DFT results

MoH2F8 (P1), temperature: 150, phases: crystal; r2SCAN+rVV10; volume of the crystal at 150 K from ab initio molecular dynamics 12.70 Å3/atom